| Formula | Space group | Functional | Calculated energy band gap [eV] |
|---|---|---|---|
| β-MoSi2 | - | hybrid DFT (HSE06) | 0.54 |
| Zn4PS2Br | Pc, No. 7 | hybrid DFT (HSE06) | 3.06 |
| Ca5ZnO6 (calcium zinc oxide) | C2/m, No. 12 | hybrid DFT (HSE06) | 5.15 |
| AlCu3SiSe5 | Cc, No. 9 | hybrid DFT (HSE06) | 1.17 |